DFT results

| formula | space group | theory | remark | formation energy [eV per atom] |
|---|---|---|---|---|
| W2GeSi3 | Amm2 | r2SCAN+rVV10 | - | -0.21 |
| ScInW2N6 | Pm | PET-OMAD-S (machine-learned potential) | - | -0.57 |
| AgAuIn2Te4 | Fmm2 | DFT-r2SCAN | - | -0.32 |
| BaSnF6 | R-3m | optPBE-vdW | - | -3.25 |
| Cs2SnCl4Br2 | I4/mmm | DFT (LDA) | - | -1.84 |
| PtAl7 | P-1 | PET-OMAD-S (machine-learned potential) | - | -0.22 |
| Cd2Si2AsSb3 | C2 | DFT-HSE06 | - | -0.03 |
| K2TeO4 | I4/mmm | SCAN+rVV10 | - | -1.65 |
| In3GaP2Sb2 | Pmm2 | DFT-PBEsol | - | -0.11 |
| LaGeAl | P-6m2 | PET-OMat-S (machine-learned potential) | - | -0.71 |
| PbZn3Se2Te2 | Amm2 | DFT (LDA) | doubtful: it includes the strain energy of another functional's geometry | -0.37 |
| Ba2AgAuAsP | Cm | DFT-r2SCAN | - | -0.98 |
| Na2HfBr2I4 | C2/m | LAK | doubtful: it includes the strain energy of another functional's geometry | -1.50 |
| Ge2S2SeTe | P3m1 | rVV10 | - | -0.13 |
| Ti3SO5 | P31m | DFT (LDA) | - | -3.06 |
| Rb2CaMgSb2 | P-4m2 | r2SCAN+D3(BJ) | - | -0.87 |